{"formula": "clean (110) surface of tungsten", "case": "surface W atom (bonded to H and 10 W, and to Si of the adsorbate; level with the adsorbate-free surface's top heavy atom; one of 2 alike) beside intact adsorbed SiH2I2, adsorbed at an areal density of 0.88/nm²", "xc": "PBEsol ΔSCF on r²SCAN+rVV10 geometries", "remark": "its lab check passed, but had no case like this; at best metastable, as a reacted form is lower", "W 4f7/2 BE (vs. EF, one-point calibration to experiment) [eV]": 31.06, "W 4f7/2 core-level shift with respect to the substrate line [eV]": -0.33}